At the r2SCAN level, Y in bcc Mo at the Σ = 3 symmetric tilt boundary, GB plane (111), rotation axis [1-10] (substituting on the most open Mo site, one solute atom per 0.69 nm²) (remark: this method missed its lab check) shows a solute segregation energy, referenced to a substitutional site in bulk Mo (negative values favour segregation) of -1.21 eV.